DFT results

1. ThPdAl3 (space group I4mm): the Boltzmann equation for a metal (on r²SCAN's electron-phonon coupling, with PBEsol's spin-orbit correction) electron λ_mfp (300 K, r2SCAN, any SOC correction applied) 16.3 nm, ρ_ph(300 K) 14.44 micro-ohm cm, electrical resistivity of a square nanowire 8 nm wide at 300 K (r2SCAN, with any SOC correction) 35.3 micro-ohm cm, electron transport relaxation time τ_tr at 300 K (Drude model, r2SCAN, incl. any SOC correction) 21.2 fs, resistivity along the most resistive direction divided by that along the least resistive (r²SCAN, any spin-orbit correction included) 1.03, phonon-limited resistivity at 300 K along the most conductive direction (r2SCAN, with any spin-orbit correction) 14.28 micro-ohm cm